At the GGA-PBEsol level, F at the coincidence interface of Mo(110) with O-terminated α-quartz SiO2(0001) (one solute atom per 1.19 nm², matched at 17:6 surface cells, rotated by 4.7°, SiO2 strained by -0.9% and -4.3%) (remark: not checked against measurements; an idealized interface, with no sites tried inside the SiO2; the partner has distorted) shows a segregation energy at the most stable site, relative to a substitutional site in bulk Mo (negative = favorable segregation) of -4.58 eV.

According to rev-vdW-DF2, CH2CNC on the Co/Si-terminated (100) surface of CoSi has a minimum bond length from adsorbed-species carbon to surface cobalt of 1.79 angstrom, a minimum bond length from adsorbed-species carbon to surface silicon of 1.92 angstrom, a max. C-N bond length (adsorbate) of 1.41 angstrom, a carbon–carbon bond length in the adsorbate of 1.40 angstrom and a C–H bond length in the adsorbate of 1.09 angstrom.

At the GGA-PBEsol level, the Σ9 (111)/(-1-15)[1-10] asymmetric tilt grain boundary in rock-salt ZrN (remark: not checked against measurements) shows an ideal work of separation of 2.80 J m-2.

At the ωB97X-D3(BJ) level, gaseous WO(NMe2)⁺ (singlet, cation of: (dimethylamido)oxotungsten) (remark: a ground state's spin is unsure) shows a Hirshfeld charge q(W) of 0.84 e, a Hirshfeld charge q(O) of -0.19 e and a Hirshfeld charge of the dimethylamido group of 0.36 e.